Simulation summary

PBEsol predicts that the (11-20) face of Sc2V [P-6m2, no. 187] (4.7 Å film) has a magnetic moment of 0.56 μB per atom.

PBEsol predicts that the (001) face of CoCu3 [C2/c, no. 15] (7.0 Å film) has a magnetic moment of 0.39 μB per atom.